Calculated properties

Formula  Symmetry  Case  Functional  Remark  Result
amorphous In-Ga oxide (In:Ga = 1:2)  -  O atom (bonded to 2 In and 2 Ga at 2.05 to 2.17 Å), defect-free, quenched sample 1  LAK on r2SCAN geometries  such values missed their lab check; a learned potential made the glass  nuclear quadrupole coupling constant C_Q of ¹⁷O -2.33 MHz
amorphous InGaZnO4 (cooled at 270 K/ps)  -  O atom (bonded to 1 In and 2 Ga at 1.82 to 2.30 Å), defect-free, quenched sample 8  DFT-r2SCAN  such values missed their lab check; a learned potential made the glass  nuclear quadrupole coupling constant C_Q of ¹⁷O 5.50 MHz; asymmetry parameter η of the electric field gradient tensor 0.79
the gas-phase dissociative electron attachment e⁻ + ZnEt2(py) → ZnEt(py)⁻ (as loosely held pieces) + C2H5  -  py: pyridine  ωB97M-V//ωB97X-D3(BJ)  not checked against measurements  thermochemical threshold E<sub>th</sub>(0 K) 2.15 eV
C1 N1 Ti2  I4<sub>1</sub>/amd  V_N–H complex  PBEsol on rescaled r2SCAN geometries  not checked against measurements  base-10 logarithm of the number of vacancies per host atom needed to bind half of the hydrogen atoms at 100 °C -30.4; base-10 logarithm of the number of vacancies per host atom needed to bind half of the hydrogen atoms at 400 °C -16.9; base-10 logarithm of the number of vacancies per host atom needed to bind half of the hydrogen atoms at 800 °C -10.7